Computed values

When Co4Pd5 in I4/mmm is calculated with r²SCAN, the bulk modulus is 190 GPa.
When Y3Ga3Si in Imm2 is calculated with r²SCAN, the bulk modulus is 81 GPa.
We ran r²SCAN on TbCoGe in Pnma and found that its bulk modulus is 75 GPa.
We ran r²SCAN on La2SnO5 in Pnma and found that its bulk modulus is 124 GPa.
When Ba2NiO4 in I4/mmm is calculated with r²SCAN, the bulk modulus is 97 GPa.
When MnTi2O4 in I41/a is calculated with r²SCAN+U+rVV10, the bulk modulus is 167 GPa.
We ran r²SCAN+rVV10 on Mn6AlGe in P4/mmm and found that its bulk modulus is 123 GPa.
We ran r²SCAN on BaIn2Te4 in Cccm and found that its bulk modulus is 21 GPa.
We ran GGA-PBEsol on CrGe2 in P6222 and found that its bulk modulus is 162 GPa.
We ran r²SCAN on LaCCl in C2/m and found that its bulk modulus is 21 GPa.
We ran r²SCAN+rVV10 on LiPbI3 in R-3 and found that its bulk modulus is 20 GPa.
We ran r²SCAN+rVV10 on SrMgAg2 in Pnma and found that its bulk modulus is 41 GPa.
When K3GdI3Br3 in R3 is calculated with r²SCAN+rVV10, the bulk modulus is 14 GPa.
We ran r²SCAN on Ti3N in R-3c and found that its bulk modulus is 167 GPa.
When CdBe4Te5 in I-4m2 is calculated with r²SCAN, the bulk modulus is 55 GPa.
We ran r²SCAN on ordered TbSe0.5S0.5 in R-3m and found that its bulk modulus is 92 GPa.
We ran r²SCAN+rVV10 on Ta3Al in Pm-3n and found that its bulk modulus is 189 GPa.
We ran r²SCAN on Mn3Co3Ga2 in Pmmm and found that its bulk modulus is 103 GPa.
We ran r²SCAN+rVV10 on Ba4Sb3 in I-43d and found that its bulk modulus is 31 GPa.
When YZr2In in Cmcm is calculated with r²SCAN, the bulk modulus is 70 GPa.
When Li2SrSiO4 in P3121 is calculated with r²SCAN, the bulk modulus is 96 GPa.
We ran r²SCAN on Zr3Tc2Ag in P4/mmm and found that its bulk modulus is 140 GPa.
We ran r²SCAN on Y2Zn3Si in Pmc21 and found that its bulk modulus is 83 GPa.
When Ca12(SO)(O2)5F12 in P1 is calculated with r²SCAN, the bulk modulus is 88 GPa.
When YAlTeO6 in P312 is calculated with r²SCAN, the bulk modulus is 166 GPa.
When ordered MgTe0.25Se0.75 in Pmn21 is calculated with r²SCAN, the bulk modulus is 46 GPa.
When RbAg3Sb2 in C2/m is calculated with r²SCAN, the bulk modulus is 41 GPa.
We ran r²SCAN+D4 on Y2PI2 in R-3m and found that its bulk modulus is 28 GPa.
We ran r²SCAN on PrCrGe3 in P63/mmc and found that its bulk modulus is 81 GPa.
When epsilon-Co3N is calculated with r²SCAN, the bulk modulus is 203 GPa.
We ran r²SCAN on SrMg2F6 in P-31m and found that its bulk modulus is 74 GPa.
When LiLa3Te4 in I4/mmm is calculated with r²SCAN+rVV10, the bulk modulus is 51 GPa.